Simulation summary

decomposition of AlH(CH3)2* to AlH(CH3)* + CH3* on the (110) face of IrAl terminated by both aluminum and iridium and carrying 3.9 Al adatoms per square nanometer, surface cell area 1.02 nm² / r²SCAN+rVV10//rev-vdW-DF2 (remark: the same calculation in rev-vdW-DF2 missed its lab check on clean surfaces' barriers; an adsorbed state may be short-lived; the saddle is mainly another motion than the bond's breaking) / reverse activation barrier from the separately adsorbed products: 1.94 eV
rutile TiO2 with 1 Ti replaced by Gd and 1 by Ta in a supercell of 16 formula units, most stable of the configurations tested, unstressed, monoclinic Cm / PBEsol (remark: not checked against measurements; the rutile cell can't hold a distortion that may lower it; 4f levels left out) / calculated band gap: 1.90 eV
single Au adatom at a triangular-microfacet step edge (B step) on the (0001) face of Mg / transition-state theory on r²SCAN+rVV10 (remark: this method missed its lab check on barriers; the adatom is metastable, as it's lower once it enters or rearranges the surface) / rate per path of hopping along the step's foot (25 °C): 3.1e+06 s⁻¹ / rate per path of hopping along the step's foot (100 °C): 4.2e+07 s⁻¹ / rate per path of hopping along the step's foot (250 °C): 8.4e+08 s⁻¹ / rate per path of hopping along the step's foot (400 °C): 4.4e+09 s⁻¹
Nb adsorbed on free-standing single-layer 2H-MoS2 / dielectric-dependent range-separated hybrid r²SCAN (remark: a charge is only barely stable) / highest stable charge: 2 e / lowest stable charge: -1 e